DFT results

| Crystal | Method | Remark | E<sub>ad</sub>, free-atom reference (negative for exothermic adsorption) [eV] |
|---|---|---|---|
| single adatom of Ru on Cu(111) with one quarter of its top-layer sites taken by W | RPBE | the same calculation in r2SCAN+rVV10 missed its lab check on metal adatoms; the adatom is metastable, as it's lower once it enters or rearranges the surface; the added element's arrangement is assumed | -5.034 |